{"compound": "Ni(CH2CHCH2)2 adsorbed on the Al-terminated Ni2Al3(10-11) surface", "method": "rev-vdW-DF2", "remark": "this method missed its lab check on binding energies; some starts fell apart, so it may be short-lived", "harmonic free energy of adsorption at 10 Pa (200 °C) [eV]": -2.06, "harmonic free energy of adsorption at 10 Pa (300 °C) [eV]": -1.80, "harmonic free energy of adsorption at 10 Pa (400 °C) [eV]": -1.54}
{"compound": "adsorbed CuI on θ-CuAl2(101) with mixed Al/Cu termination", "method": "RPBE//rev-vdW-DF2", "remark": "the same calculation in rev-vdW-DF2 missed its lab check on binding energies", "harmonic free energy of adsorption at 10 Pa (200 °C) [eV]": -1.34, "harmonic free energy of adsorption at 10 Pa (300 °C) [eV]": -1.10, "harmonic free energy of adsorption at 10 Pa (400 °C) [eV]": -0.86}
{"compound": "HCN adsorbed on the Rh(100) surface", "method": "optB88-vdW//rev-vdW-DF2", "remark": "the same calculation in rev-vdW-DF2 missed its lab check on binding energies", "harmonic free energy of adsorption at 10 Pa (200 °C) [eV]": -0.84, "harmonic free energy of adsorption at 10 Pa (300 °C) [eV]": -0.58, "harmonic free energy of adsorption at 10 Pa (400 °C) [eV]": -0.32}
{"compound": "Al(C2H5)2F adsorbed on Al-terminated NiAl(100)", "method": "optB88-vdW//rev-vdW-DF2", "remark": "the same calculation in rev-vdW-DF2 missed its lab check on binding energies; some starts fell apart, so it may be short-lived", "harmonic free energy of adsorption at 10 Pa (200 °C) [eV]": -0.73, "harmonic free energy of adsorption at 10 Pa (300 °C) [eV]": -0.44, "harmonic free energy of adsorption at 10 Pa (400 °C) [eV]": -0.15}
{"compound": "AlHI2 at Al-terminated ZrAl3(110) (D0₂₃ phase)", "method": "RPBE//rev-vdW-DF2", "remark": "the same calculation in rev-vdW-DF2 missed its lab check on binding energies", "harmonic free energy of adsorption at 10 Pa (200 °C) [eV]": -0.40, "harmonic free energy of adsorption at 10 Pa (300 °C) [eV]": -0.13, "harmonic free energy of adsorption at 10 Pa (400 °C) [eV]": 0.14}
{"compound": "CH3CCH adsorbed on the Ir(100) surface", "method": "RPBE//rev-vdW-DF2", "remark": "the same calculation in rev-vdW-DF2 missed its lab check on binding energies", "harmonic free energy of adsorption at 10 Pa (200 °C) [eV]": -1.40, "harmonic free energy of adsorption at 10 Pa (300 °C) [eV]": -1.13, "harmonic free energy of adsorption at 10 Pa (400 °C) [eV]": -0.86}
{"compound": "CO adsorbed on Al/Ru-terminated RuAl(110)", "method": "optB88-vdW//rev-vdW-DF2", "remark": "the same calculation in rev-vdW-DF2 missed its lab check on binding energies", "harmonic free energy of adsorption at 10 Pa (200 °C) [eV]": -1.06, "harmonic free energy of adsorption at 10 Pa (300 °C) [eV]": -0.83, "harmonic free energy of adsorption at 10 Pa (400 °C) [eV]": -0.61}
{"compound": "HCHO* on Si/Ti-terminated Ti5Si3(0001)", "method": "r2SCAN+rVV10//rev-vdW-DF2", "remark": "the same calculation in rev-vdW-DF2 missed its lab check on binding energies; run without spin, with rev-vdW-DF2's change with spin added; the program warned about an electronic state", "harmonic free energy of adsorption at 10 Pa (200 °C) [eV]": -2.08, "harmonic free energy of adsorption at 10 Pa (300 °C) [eV]": -1.82, "harmonic free energy of adsorption at 10 Pa (400 °C) [eV]": -1.56}
{"compound": "Co(Me-amd)2 adsorbed on Co/Si-terminated CoSi2(110)", "system": "Me-amd: N,N'-dimethylacetamidinate", "method": "optB88-vdW//rev-vdW-DF2", "remark": "the same calculation in rev-vdW-DF2 missed its lab check on binding energies", "harmonic free energy of adsorption at 10 Pa (200 °C) [eV]": -1.44, "harmonic free energy of adsorption at 10 Pa (300 °C) [eV]": -1.02, "harmonic free energy of adsorption at 10 Pa (400 °C) [eV]": -0.60}